Simulation summary

DFT (PBE) predicts that tetragonal ScHf₄N₅ (I4/m, #87) (-3% [110] uniaxial strain, lateral dimensions fixed) has a D(E) averaged from about 0.2 eV below to about 0.2 eV above EF of 0.261 states/eV per atom and a uniaxial tensile stress (negative in compression) of -17.13 GPa.
DFT (PBEsol) gives orthorhombic Ta₂WMo₂ (Fmmm, #69) (-1.6% uniaxial strain parallel to [001]) a distance from Mo to its farthest first-shell neighbor of 3.197 Å and an average strain perpendicular to the loading direction of 0.559 %.
DFT (PBE) predicts that cubic MoCo₂ (Fd3̄m, #227) (remark: doubtful) has a net spin moment of 0.62 μB/atom.
DFT (PBEsol) gives tetragonal Rb₃CoF₆ (I4/mmm, #139) a density of 3.766 g/cm3, a mean nearest-neighbor separation of 2.154 Å, an a-axis length of 6.325 Å, a unit-cell parameter c of 9.464 Å and an average Co-site bond length (6 nearest neighbors) of 1.932 Å.
DFT (LDA) predicts that Tl4VSnF12 (P-3m1) (remark: doubtful) has a D(E) averaged from about 0.4 eV below to about 0.4 eV above EF of 0.212 states/eV per atom and a spin polarisation in the vicinity of the Fermi level of 99.40 %.
DFT (LDA) gives tetragonal Al₂NAs (P4̄m2, #115) a D(E) averaged from about 0.2 eV below to about 0.2 eV above EF of 0.230 states/eV per atom and a Fermi-surface average of vF of 4.757 10⁵ m/s.
EAM (force field) predicts that AuPb4 (Ccce) (+5.4% shear strain between [100] and [001]) has a strain-induced change in total energy of 2.483 meV atom⁻¹ and a shear stress τ of 0.493 GPa.
HSE06@PBE gives 14H-SiC a theoretical smallest direct gap of 3.956 eV. Experimentally, SiC (3C, F-43m) has a smallest direct gap of 6.0 eV (298 K).